Computed values

With PBEsol, we obtain for PbSnGePAs in P1 (remark: doubtful: it relaxed to a cell whose proportions differ from the given one's by over 8%) a formation enthalpy of 0.05 eV atom⁻¹. Calculations on monoclinic RuScSr2O6 in C2/m with HSE06 yield a formation enthalpy of -2.63 eV atom⁻¹. With r²SCAN, we obtain for monoclinic TiK2Br4I2 in C2/m a formation enthalpy of -1.66 eV atom⁻¹. Calculations on TiIrGe in P-62m with TM yield a formation enthalpy of -0.78 eV atom⁻¹.